Calculated properties

At the r²SCAN level, PdRu<sub>5</sub>Zr<sub>6</sub> [Immm] shows a mean atomic volume of 17.5 Å^3/atom. At the GGA-PBEsol level, MoNi<sub>2</sub>Zn [P4/mmm] shows a DOS near E<sub>F</sub> (about ±0.2 eV) of 0.725 states/eV per atom, an average electron speed at the Fermi level of 3.536 10⁵ m/s, a Voigt–Reuss–Hill shear modulus of 98.23 GPa, a modulus of elasticity (Hill average) of 255.0 GPa, a c<sub>11</sub> of 365.1 GPa and a c<sub>12</sub> of 111.0 GPa. According to r2SCANh, CsKLi<sub>2</sub>Se<sub>4</sub>Ti [P2] (remark: doubtful: it includes the strain energy of another functional's geometry) has a mixing energy relative to K<sub>2</sub>Li<sub>2</sub>TiSe<sub>4</sub> and Cs<sub>2</sub>Li<sub>2</sub>TiSe<sub>4</sub> in the C222 structure of 3.483 meV per atom. At the r²SCAN level, the (100) surface plane of AgPd<sub>2</sub>Sr<sub>2</sub> [P4/mbm] (thickness t = 7.4 Å) shows a γ<sub>surf</sub> of 0.75 J m⁻². At the rVV10 level, a Br dopant on a Te site (site 1 of 3) in Ga<sub>8</sub>SSe<sub>4</sub>Te<sub>3</sub> [P1] (1 of 6 replaced) (remark: doubtful) shows an energy of substitution of -0.12 eV. At the GGA-PBEsol level, the (11-20) surface of Y2SnC [R-3m] (3.6 Å film) shows a DOS near E<sub>F</sub> (about ±0.2 eV) of 0.436 states/eV per atom. At the r²SCAN level, a Ge dopant on a C site (site 1 of 4) in C<sub>8</sub>Si<sub>7</sub>Sn [C2] (1 of 24 replaced) shows an energy of substitution of 3.68 eV. According to RS-DDH, a Ga dopant on a Cd site in CdCl<sub>5</sub>Cs<sub>3</sub> [I4/mcm] (1 of 4 replaced) has a calculated largest gap near E<sub>F</sub> of 3.023 eV, a calculated HOMO-LUMO gap of 2.880 eV, a total magnetization of the cell of 1 μB and a largest single-site spin moment (m<sub>max</sub>) of 0.336 μB. According to SevenNet-l3i5 (machine-learned potential), the (010) surface plane of CuGe<sub>2</sub>P<sub>3</sub> [Imm2] (thickness t = 11.3 Å) has a γ<sub>surf</sub> of 0.76 J m⁻². According to HSE, the (010) surface plane of As<sub>2</sub>In<sub>5</sub>Sb<sub>3</sub> [Imm2] (thickness t = 11.2 Å) has an EA of 4.09 eV. At the r²SCAN level, Fe substituting for Cu in NbWMoCu [F-43m] (1 in 8) (remark: doubtful: the moment doesn't fit the electron count, so bands are partly filled on this k-mesh) shows a total magnetization of the cell of 1.865 μB and a largest single-site spin moment (m<sub>max</sub>) of 2.461 μB. According to r2SCAN+D3(BJ), a nanosheet of silicon diselenide [P-4m2] (layer count 1) has a hole conductivity effective mass (directional harmonic mean) of 0.525 m_e.